DFT results

HSEsol predicts that a (100)-oriented slab of ZnO (zinc oxide) (about 11 Å thick, with Mg for the outermost Zn) has an electron affinity χ of 3.41 eV. PBEsol predicts that a neutral Cu vacancy (V_{Cu}) (site 3 of 3) in η2-AlCu (30-atom cell) has a density of states N(E) averaged over approximately EF ± 0.4 eV of 0.205 states/eV per atom.